At the r2SCAN level, titanium-site rhodium in anatase O$_{2}$Ti [I4$_{1}$/amd] (remark: the spin is unsure) shows a local magnetic moment on the Rh atom in charge state +2, within its PAW sphere of 1.40 μB, a local magnetic moment on the Rh atom in charge state +1, within its PAW sphere of 1.09 μB and a local magnetic moment on the Rh atom in charge state 0, within its PAW sphere of 0.64 μB.

At the r2SCAN level, indium-site rhodium in cubic In$_{2}$O$_{3}$ (Wyckoff 8a site, 6-fold coordinated by O, mean neighbour distance 2.18 Å) (remark: the spin is unsure) shows a local magnetic moment on the Rh atom in charge state +1, within its PAW sphere of 0.72 μB.

At the r2SCAN level, Rh on Si's site in Si2ON2 [Cmc21] (remark: the spin is unsure) shows a local magnetic moment on the Rh atom in charge state -4, within its PAW sphere of 0.68 μB.